{"compound": "monoclinic Zr4Co2In5", "space_group": "No. 10", "system": "(10-1) surface, In-terminated, with In beneath", "method": "r²SCAN", "vacuum work function [eV]": 4.51}